Calculated properties

formula & space group & system & method & computed smallest direct gap [eV] \\
\hline
indium monotelluride & - & 2D form, +1% in-plane uniaxial strain perpendicular to the shortest lattice vector & revPBE+SOC & 1.210 \\
BiSbSTe$_{2}$ & R3m & +1.2% equibiaxial strain in (0001) & LDA & 0.446 \\